Relaxed structures from a DFT study of N on O's site near the interface of Al2O3 on Al0.25Ga0.75N(0001)

They can include metastable forms and reference structures, such as a clean host or a free molecule. Learned potentials proposed many of the starting structures, and made any amorphous part.

A periodic cell (Al142Ga112H8N151O157, charge +3, net moment 2 μB), relaxed in HSE06:
570
Lattice="11.037 11.47 0 -11.92 11.47 0 -0.3357 -0.4538 23.5157" pbc="T T T"
N -8.447 12.336 0.033
N 3.035 12.364 0.015
N -6.376 14.646 0.04
N 5.123 14.651 0.038
N 2.503 3.995 0.141
N -0.55 4.798 0.129
N -3.66 5.499 0.061
N 0.78 10.096 0.068
N 2.074 15.478 0.116
N -0.985 16.259 0.147
N -4.104 16.957 0.073
N 0.346 21.545 0.073
N 0.345 1.678 0.208
N 4.694 6.29 0.204
N -4.584 8.594 0.179
N 6.903 8.593 0.19
N -0.101 13.154 0.207
N -3.215 13.869 0.172
N 8.271 13.872 0.155
N 4.244 17.758 0.208
N 1.717 7.082 0.286
N -1.462 7.847 0.329
N -7.554 9.318 0.254
N 3.929 9.334 0.257
N -2.387 10.925 0.33
N 9.103 10.918 0.334
N -5.405 11.632 0.323
N 6.083 11.635 0.319
N 1.274 18.548 0.296
N -1.903 19.309 0.343
Al -6.769 12.917 0.742
Al 4.722 12.93 0.728
Ga -9.752 13.642 0.74
Ga 1.728 13.653 0.723
Ga -4.594 15.181 0.704
Ga 6.896 15.192 0.689
Ga -1.014 3.005 0.76
Ga 4.29 4.469 0.778
Ga 1.199 5.259 0.82
Ga -1.932 6.003 0.813
Ga -4.959 6.765 0.779
Ga 6.516 6.768 0.789
Ga -8.927 10.61 0.779
Ga 2.548 10.63 0.762
Ga -0.542 11.339 0.811
Ga -1.457 14.465 0.774
Ga 3.869 15.931 0.772
Ga 0.772 16.723 0.824
Ga -2.37 17.466 0.829
Ga -0.975 22.809 0.814
Al 3.467 7.578 0.853
Ga 0.335 8.352 0.853
Ga -2.835 9.094 0.901
Ga 8.647 9.097 0.913
Al -5.834 9.833 0.864
Al 5.647 9.841 0.864
Al -3.658 12.184 0.892
Al 7.83 12.192 0.884
Al 3.028 19.038 0.862
Ga -0.105 19.815 0.87
N -0.966 2.969 2.711
N 4.308 4.491 2.731
N -4.965 6.798 2.735
N 6.515 6.797 2.741
N 3.392 7.56 2.738
N -5.83 9.889 2.749
N 5.654 9.891 2.748
N -8.932 10.664 2.733
N 2.545 10.669 2.721
N -6.757 12.865 2.678
N 4.726 12.864 2.672
N -9.771 13.637 2.711
N 1.709 13.639 2.696
N -1.411 14.436 2.72
N -4.535 15.196 2.693
N 6.952 15.197 2.687
N 3.872 15.959 2.728
N 2.953 19.029 2.743
N 1.233 5.302 2.768
N -1.875 6.013 2.764
N 0.385 8.305 2.793
N -2.764 9.089 2.814
N 8.719 9.09 2.827
N -0.538 11.368 2.751
N 10.946 11.37 2.754
N -3.689 12.15 2.766
N 7.797 12.154 2.761
N 0.794 16.769 2.771
N -2.318 17.48 2.777
N -0.056 19.774 2.806
Ga 3.862 9.366 3.347
Al -5.426 11.65 3.341
Al 6.059 11.653 3.335
Al -8.482 12.4 3.345
Al 3 12.4 3.333
Ga -6.294 14.663 3.327
Ga 5.197 14.663 3.319
Ga 2.111 15.44 3.342
Ga 0.361 1.699 3.36
Ga 2.542 3.976 3.352
Ga -0.536 4.748 3.383
Ga -3.653 5.504 3.357
Ga 4.743 6.284 3.357
Al 1.676 7.045 3.379
Ga -1.417 7.805 3.381
Ga -4.533 8.577 3.405
Ga 6.944 8.58 3.405
Ga -7.614 9.363 3.357
Ga 0.804 10.112 3.393
Ga -2.322 10.885 3.39
Ga 9.161 10.894 3.392
Ga -0.075 13.16 3.35
Ga -3.196 13.94 3.351
Ga 8.291 13.948 3.352
Ga -0.974 16.213 3.385
Ga -4.099 16.971 3.365
Ga 4.309 17.751 3.357
Al 1.241 18.514 3.376
Ga -1.858 19.275 3.39
Ga 0.363 21.587 3.403
N -5.395 11.648 5.242
N 6.094 11.645 5.237
N 0.325 1.723 5.319
N -2.683 2.476 5.312
N 2.556 3.978 5.306
N -0.541 4.707 5.343
N -3.657 5.543 5.311
N -6.675 6.312 5.317
N 4.803 6.312 5.315
N 1.676 7.033 5.279
N -1.435 7.836 5.333
N -7.631 9.385 5.308
N 3.851 9.382 5.299
N -10.641 10.13 5.348
N 0.836 10.12 5.338
N -2.298 10.835 5.342
N 9.187 10.843 5.344
N -8.505 12.369 5.262
N 2.975 12.363 5.254
N -0.111 13.182 5.307
N -3.134 13.941 5.307
N -6.271 14.685 5.284
N 5.217 14.683 5.279
N 2.121 15.439 5.292
N -4.1 17.013 5.324
N 1.241 18.507 5.271
N -1.871 19.306 5.348
N -4.483 8.561 5.355
N 6.997 8.561 5.355
N -0.979 16.172 5.351
Ga 2.11 2.196 5.947
Al -0.962 2.96 5.944
Ga -4.047 3.734 5.911
Ga 4.329 4.508 5.899
Ga -1.863 6.025 5.919
Al -4.934 6.805 5.906
Al 6.535 6.81 5.903
Ga -8.034 7.581 5.92
Ga 3.438 7.58 5.918
Ga 0.357 8.322 5.932
Al -2.734 9.082 5.926
Al 8.741 9.093 5.913
Ga -5.835 9.867 5.91
Ga 5.641 9.868 5.907
Al -8.914 10.636 5.925
Al 2.562 10.625 5.914
Ga -0.52 11.377 5.948
Ga -3.626 12.141 5.914
Ga 7.857 12.154 5.916
Ga -6.735 12.9 5.903
Ga 4.751 12.896 5.888
Ga 1.672 13.659 5.936
Al -1.406 14.408 5.917
Ga -4.5 15.194 5.905
Ga 3.895 15.971 5.889
Ga 0.813 16.723 5.922
Ga -2.303 17.492 5.917
Ga -0.066 19.799 5.921
Ga -0.076 -0.077 5.96
Ga 1.233 5.253 5.952
N 4.3 4.5 7.848
N -4.918 6.809 7.795
N 6.551 6.815 7.797
N -2.704 9.097 7.825
N 8.771 9.112 7.812
N -8.884 10.619 7.829
N 2.591 10.597 7.817
N 4.752 12.909 7.841
N -1.399 14.343 7.825
N 3.857 15.961 7.838
N -0.027 -0.047 7.926
N 2.088 2.235 7.93
N -0.953 2.909 7.858
N -4.01 3.701 7.866
N 1.277 5.225 7.934
N -1.836 6.01 7.864
N -8.024 7.623 7.883
N 3.458 7.618 7.878
N 0.371 8.308 7.884
N -5.87 9.879 7.858
N 5.612 9.873 7.861
N -0.475 11.402 7.907
N -3.615 12.169 7.873
N 7.871 12.178 7.88
N -6.735 12.925 7.86
N 1.649 13.7 7.927
N -4.462 15.165 7.863
N 0.866 16.698 7.896
N -2.266 17.476 7.889
N -0.039 19.79 7.876
Ga -6.686 6.297 8.402
Ga 4.781 6.301 8.426
Ga -4.494 8.621 8.43
Ga 6.986 8.624 8.429
Al -3.153 13.907 8.434
Ga -6.268 14.708 8.449
Ga 5.222 14.699 8.419
Ga -0.927 16.138 8.392
Ga -4.084 16.984 8.414
Ga -1.817 19.309 8.42
Al 0.361 1.702 8.533
Al -2.699 2.452 8.454
Al 2.6 3.976 8.487
Ga -0.546 4.721 8.506
Ga -3.611 5.524 8.462
Ga 1.701 7.05 8.506
Ga -1.399 7.791 8.498
Al -7.594 9.388 8.461
Al 3.884 9.375 8.463
Ga -10.632 10.103 8.528
Ga 0.834 10.084 8.522
Ga -2.263 10.882 8.488
Ga 9.221 10.898 8.486
Ga -5.395 11.663 8.491
Ga 6.093 11.658 8.488
Ga -8.495 12.402 8.512
Ga 2.993 12.378 8.478
Al -0.079 13.135 8.506
Al 2.165 15.445 8.48
Ga 1.269 18.51 8.512
N -2.659 2.465 10.342
N -6.67 6.276 10.323
N -3.121 13.932 10.323
N 2.699 3.992 10.408
N -3.637 5.536 10.415
N 4.828 6.286 10.361
N -1.387 7.76 10.448
N -4.513 8.709 10.367
N 6.989 8.705 10.38
N -7.594 9.433 10.36
N 3.898 9.408 10.367
N -2.235 10.889 10.441
N 9.26 10.878 10.441
N 2.983 12.341 10.449
N 5.206 14.727 10.356
N -6.26 14.759 10.403
N 2.237 15.463 10.431
N -0.939 16.091 10.355
N -4.066 17.015 10.398
N -1.786 19.266 10.387
N 0.348 1.7 10.491
N -0.567 4.704 10.484
N 1.731 7.027 10.487
N -10.586 10.048 10.509
N 0.886 10.034 10.493
N -5.428 11.686 10.452
N 6.07 11.665 10.454
N -8.509 12.382 10.492
N -0.089 13.126 10.459
N 1.284 18.471 10.528
Ga -2.238 17.448 10.669
Ga -4.032 3.713 10.906
Ga 1.267 5.203 10.902
Ga -7.928 7.612 10.935
Ga -4.457 15.182 10.924
Al -0.984 2.941 11.046
Al 4.428 4.571 11.009
Ga -4.934 6.877 10.952
Ga 6.557 6.895 10.968
Ga 3.528 7.598 10.968
Ga -2.701 9.109 10.988
Ga 8.8 9.105 10.972
Al -5.852 9.924 10.98
Al 5.628 9.914 10.994
Ga -6.749 12.994 11.026
Ga 4.738 12.969 10.991
Ga 1.701 13.664 10.976
Al -1.428 14.353 10.966
Al 4.005 16.024 10.956
Ga 0.812 16.65 10.969
Ga 2.125 2.246 11.07
Ga 0.369 8.25 11.138
Al -8.882 10.621 11.112
Al 2.589 10.59 11.093
Ga -11.934 11.322 11.133
Ga -3.613 12.147 11.06
Ga 7.883 12.158 11.052
Ga -0.044 19.732 11.142
Ga -1.912 6.014 11.168
Ga -0.467 11.27 11.161
H 7.935 12.148 12.594
H -3.625 12.182 12.602
O 1.205 4.992 12.739
O -4.816 7.382 12.713
O -7.459 7.553 12.709
O 5.354 9.916 12.744
O -6.093 9.979 12.731
O 6.95 14.809 12.738
O 4.418 16.218 12.716
O -2.214 17.241 12.68
O 6.679 7.43 12.752
O 3.92 7.482 12.78
O -2.358 8.975 12.811
O 4.38 13.45 12.817
O -1.463 14.323 12.795
O -4.458 14.932 12.806
O -7.136 16.244 12.797
O -2.723 20.388 12.822
O -1.026 2.97 12.879
O -8.849 10.838 12.912
O 2.621 10.782 12.892
O -7.085 13.539 12.867
O 1.536 13.83 12.923
O 0.411 16.435 12.861
O 1.935 2.431 13.013
O -2.443 6.122 13.005
O 0.268 7.878 13.05
O -0.209 10.74 12.979
O -11.666 10.828 12.967
O -0.169 19.37 13.104
N -3.282 17.365 13.279
Al 0.143 14.771 13.53
Al -3.266 7.668 13.55
Al 5.313 14.823 13.6
Al -2.674 2.844 13.749
Al 0.546 3.57 13.69
Al 5.307 8.32 13.706
Al -6.072 8.372 13.682
Al -6.14 14.9 13.656
Al 3.772 17.57 13.68
Al -3.797 19.342 13.686
Al 4.013 6.056 13.817
Al 0.85 6.373 13.792
Al -7.272 10.777 13.834
Al -3.02 14.424 13.81
Al -0.868 9.202 13.932
Al 4.179 10.752 13.851
Al 2.981 13.566 13.933
Al 0.515 17.897 13.858
Al -1.208 20.824 13.871
Al -8.514 13.659 13.979
Al 1.178 11.131 14.162
Al -10.284 11.266 14.184
O 2.188 17.632 14.425
O -0.356 5.346 14.59
O 8.271 12.743 14.63
O -3.143 12.852 14.647
O 2.437 6.184 14.67
O -4.464 8.618 14.735
Al -2.141 5.708 14.789
O 6.94 8.628 14.845
O -6.333 11.931 14.824
O 5.135 11.869 14.841
O 3.735 14.941 14.801
O -6.288 6.849 14.879
O 5.172 6.79 14.903
O -7.224 9.342 14.859
O 4.241 9.312 14.886
O -7.666 14.971 14.924
O -1.87 7.613 14.988
O 2.705 12.122 14.966
O -8.78 12.195 14.995
O 0.059 12.292 15.034
O -2.257 15.633 14.966
O 0.443 0.826 15.094
O -2.446 3.96 15.05
O 0.745 9.658 15.121
O -1.974 10.226 15.093
O 9.491 10.162 15.121
O 6.275 14.382 15.079
O -5.019 14.49 15.117
O -2.56 18.911 15.073
O 0.296 21.201 15.098
Al -1.691 11.932 15.228
Al 9.732 11.92 15.289
O 0.295 14.816 15.271
Al -2.981 17.198 15.287
O 0.88 3.373 15.431
Al -4.8 12.564 15.424
O -3.947 5.869 15.534
Al 6.62 12.585 15.458
O 0.09 17.525 15.62
Al -3.431 9.572 15.832
Al 8.003 9.603 15.929
Al -4.931 7.285 15.999
O -4.588 17.155 15.976
Al 6.434 7.28 16.112
Al -0.795 16 16.121
Al 1.836 17.77 16.146
Al -3.992 4.159 16.169
Al -0.137 4.763 16.335
Al 2.305 6.393 16.433
O -4.179 11.051 16.386
Al -7.39 12.24 16.365
Al 4.081 12.24 16.367
Al -7.501 9 16.532
O 7.301 11.073 16.459
Al 0.148 13.386 16.547
Al 3.842 15.34 16.533
Al 0.539 1.956 16.591
Al 3.985 9.065 16.582
Al -4.801 15.446 16.591
O 1.947 19.498 16.626
O 2.483 8.132 16.736
Al -7.755 15.307 16.677
Al 0.511 20.637 16.74
O -1.176 1.281 16.812
O -1.752 5.696 16.819
O 0.679 6.213 16.836
Al 0.952 9.129 16.78
O -1.568 12.773 16.753
Al -1.833 7.478 16.909
O -2.108 17.206 16.916
O -3.494 8.201 16.968
O 7.927 8.211 17.05
O -5.715 12.884 17.014
O 5.695 12.836 17.052
O 3.333 13.749 17.119
O 2.625 16.574 17.149
Al -2.353 18.985 17.065
O -6.198 7.952 17.19
O -8.146 13.687 17.206
O 5.415 15.902 17.186
O 3.162 5.142 17.321
O 5.232 7.946 17.27
O -0.71 8.815 17.3
O -7.54 10.655 17.274
O 3.941 10.687 17.316
O -1.121 20.214 17.323
O -0.606 14.917 17.512
O -6.233 15.76 17.49
O -0.232 3.43 17.555
O -3.403 15.166 17.634
O -3.027 3.714 17.66
Al -4.757 11.766 17.92
Al -2.291 13.824 17.945
Al -1.893 2.407 17.959
Al 6.692 11.804 17.977
O -10.445 12.809 18.04
O 1.053 12.797 17.992
O -9.955 9.804 18.326
O 1.531 9.821 18.364
Al -2.437 5.259 18.553
O -3.429 12.587 18.63
Al -2.882 16.698 18.645
O 8.022 12.609 18.681
Al 2.836 13.719 18.825
O -1.788 7.139 18.853
Al -6.449 7.574 18.906
Al -8.704 13.682 18.896
O -2.271 18.586 18.915
Al 4.997 7.596 19.009
Al -1.237 9.227 18.98
Al 5.405 16.012 19.012
Al -1.644 20.737 19.024
O -5.602 10.724 19.065
O 5.883 10.712 19.101
Al -10.411 11.386 19.117
Al 1.056 11.397 19.112
O 2.063 3.601 19.229
O -7.797 8.712 19.186
O -2.834 10.043 19.211
O 8.664 10.027 19.197
Al -7.421 10.552 19.207
Al 4.061 10.589 19.242
O -0.662 10.94 19.191
O 1.648 15.074 19.19
Al 2.413 16.714 19.197
O 4.125 17.375 19.19
O 1.108 18.024 19.165
O -1.093 22.423 19.196
Al 2.83 5.245 19.291
O 3.691 8.758 19.282
Al -0.171 14.852 19.335
Al -6.162 16.008 19.318
Al 0.235 3.39 19.353
O 4.548 5.937 19.369
O 1.621 6.587 19.365
O -0.953 2.089 19.49
O -0.875 4.866 19.483
Al 1.892 8.393 19.54
O -8.562 11.955 19.48
O 2.932 12.012 19.476
O -1.365 13.549 19.459
O 4.335 14.653 19.517
O -1.297 16.322 19.471
Al 1.454 19.829 19.489
O -4.005 5.133 19.552
Al -2.097 11.867 19.584
Al 9.383 11.898 19.581
O -4.432 16.545 19.59
Al -0.239 6.594 19.705
Al -4.407 9.608 19.719
Al 7.091 9.601 19.726
O -7.216 14.597 19.66
Al -0.698 18.052 19.746
O -5.043 8.025 19.788
O 6.462 8.011 19.808
O 0.075 8.449 19.963
O -0.355 19.891 19.956
O -10.36 11.073 21.026
O 1.116 11.139 21.022
O 2.535 16.567 21.135
O 0.499 3.546 21.227
O 2.982 5.035 21.206
O -7.534 10.487 21.177
O 3.954 10.545 21.197
O -5.23 13.491 21.249
O 6.253 13.479 21.22
O 0.085 15.024 21.207
O -9.457 8.523 21.314
O -2.663 12.008 21.295
O 8.827 11.998 21.299
O 2.01 8.601 21.354
O 2.937 13.699 21.419
Al 4.767 14.329 21.427
O -6.168 16.16 21.373
O 5.295 16.162 21.406
O -2.582 3.781 21.472
Al -3.934 5.051 21.507
O -0.712 6.294 21.46
O -4.283 9.677 21.486
O 7.226 9.664 21.492
O -8.612 13.625 21.459
Al -6.757 14.265 21.497
O -2.998 15.236 21.488
O -1.153 17.743 21.477
O -3.503 6.849 21.591
O -6.695 7.542 21.573
O 4.786 7.569 21.593
O -1.498 9.205 21.625
Al 0.438 9.532 21.641
Al -8.78 11.802 21.578
Al 2.712 11.862 21.559
Al -4.351 16.504 21.569
O -3.938 18.302 21.609
O -1.922 20.654 21.616
Al -0.93 4.477 21.739
Al 0.018 20.957 21.656
Al 2.183 3.543 21.781
Al -4.895 7.992 21.752
Al 6.594 7.993 21.768
Al -3.616 13.509 21.802
Al 7.866 13.518 21.779
Al 1.779 15.054 21.751
Al -1.347 15.919 21.773
Al 4.411 5.825 21.857
Al -7.848 8.89 21.91
Al 3.632 8.937 21.91
Al 3.975 17.281 21.866
Al -1.895 7.467 22.022
Al -2.773 10.397 22.029
Al 8.728 10.395 22.034
Al -2.338 18.927 22.042
H 0.002 1.206 22.705
H -0.445 12.677 22.704
H 1.351 6.647 22.783
H -5.708 11.155 22.816
H 5.776 11.164 22.811
H 0.917 18.117 22.793
